Calculated properties

An ordered monolayer of the thiol C18H38S (R-SH → RS* + ½ H2, R = octadecyl) on bare Al(111) was studied in rev-vdW-DF2 (remark: this kind of calculation missed its lab check), where its packing density with the lowest energy per molecule (out of 3.63, 4.15 and 4.84) equals 3.63 molecules/nm².
The ligand transfer F* + AlCl(CH3)2 → CH3* + AlFCl(CH3), which hands CH3 to a top Sr atom (originally bonded to 7 F) on (111) facet of SrF2 (1.29 nm² cell) was studied in r2SCAN+rVV10, where its Bader charge of the reacting F atom at the transition state equals -0.89 e, its Bader charge of the reacting Al atom at the transition state equals 2.46 e and its Bader charge of the reacting C atom at the transition state equals -0.57 e.
Within HISS, O interstitial in amorphous Ga-Zn-O (Ga:Zn = 1:2) (mean over sites) (remark: a learned potential made the glass; not checked against measurements; it may sooner change its charge at some sites; a lower hop is often missed) is found to have a lowest single-hop barrier (charge -2, the spare oxide ion moves on) of 0.92 eV.
A P-on-Zn substitution in MgZn7Se8 [F-43m, #216] (an ordered alloy, on the 24g site with 4 Se neighbours at a mean 2.46 Å) was studied in DFT-HSE06, where its distance from the P atom to its nearest neighbour, Se (charge +3) equals 2.25 Å, its displacement of the P atom from the lattice site (charge +3) equals 0.00 Å, its distance from the P atom to its nearest neighbour, Se (charge +2) equals 2.34 Å, its displacement of the P atom from the lattice site (charge +2) equals 0.01 Å, its distance from the P atom to its nearest neighbour, Se (charge +1) equals 2.41 Å and its displacement of the P atom from the lattice site (charge +1) equals 0.08 Å.
W at a substitutional site in gold [Fm-3m, #225] was studied in RPBE on r2SCAN geometries, where its magnetic moment of W equals 0.99 μB.
Within HSE06 + one-dimensional multiphonon theory, an interstitial H atom in tungstenite (tungsten(IV) sulfide) [P63/mmc, #194] (net spin 0 μB at charge +1 and 1 μB at charge 0, in a metastable form at charge +1) (remark: one vibration describes it poorly; such values missed their lab check badly, and real capture can be far faster) is found to have a direct multiphonon capture cross-section at 300 K (hole capture at charge 0) of 1.2e-15 cm², a direct multiphonon capture cross-section at 150 K (hole capture at charge 0) of 1.3e-15 cm², a direct multiphonon capture cross-section at 450 K (hole capture at charge 0) of 1.4e-15 cm², a direct multiphonon capture coefficient at 300 K (hole capture at charge 0) of 1.8e-08 cm³/s and an activation energy of the capture cross-section near 300 K (hole capture at charge 0) of 0.00 eV.
A surface Ga atom (bonded to 3 As, and to Cl of the adsorbate; 0.4 Å below the adsorbate-free surface's top heavy atom; one of 2 alike) beside intact adsorbed TiCl4 on clean GaAs(110) (coverage 0.74 per nm²) was studied in PBEsol ΔSCF on r2SCAN+rVV10 geometries (remark: its lab check passed, but had no case like this), where its core-level Ga 2p3/2 binding-energy shift (relative to the substrate's own line) equals 0.30 eV.
Sn migration by the vacancy mechanism in IrAl [Pm-3m] (on Al's site, paired with a vacancy of Al) was studied in DFT-r2SCAN (remark: not checked against measurements; the ideal crystal is unstable in this method), where its solute-vacancy binding energy (positive if they attract) equals 0.50 eV.